DFT results

formula & space group & functional & energy above the hull (EAH) [meV per atom] & E$_{coh}$ [eV per atom] & mass density [g cm⁻³] \\
\hline
monoclinic C$_{17}$H$_{17}$N$_{3}$O$_{2}$S & No. 4 & r2SCAN+rVV10 & 281 & 4.88 & 1.34 \\